First-principles data

Compound; Space group; Case; Theory; Remark; Relative formation energy of Ag (most stable site = 0) under extreme Ti-rich conditions, at which a native defect forms at no energy cost [eV]; Relative formation energy of Ag (most stable site = 0) under extreme Si-rich conditions, at which a native defect forms at no energy cost [eV]; Formation energy above that of the most favorable Ag site, for chemical potentials at the middle of their allowed range [eV]
TiSi2 (titanium disilicide); Fddd; Ag substitutional on Ti, with a the shortest axis and c the longest; GGA-PBEsol; not checked against measurements; 1.98; 0.00; 0.00